DFT results

| compound | space group | case | functional | theoretical E_gap [eV] | expt. |
|---|---|---|---|---|---|
| CdIn6Ca2 | P-3m1, no. 164 | keeping the Sr2In6Cd lattice | hybrid DFT (HSE06) | 0.0 | - |
| ZnSe | P63mc, no. 186 | - | PBEsol+D3 | 1.3 | ZnSe (F-43m): band gap = 2.8 eV (0 K) |
| Al5AgIrY | C2/m, no. 12 | - | DFT-PBEsol | 0.0 | - |
| Cr2B | I4/mcm | at 1.5 GPa | DFT (LDA) | 0.0 | Cr2B (tetragonal, I4/mcm) at ambient pressure: band gap = 0 eV (metallic, no gap) |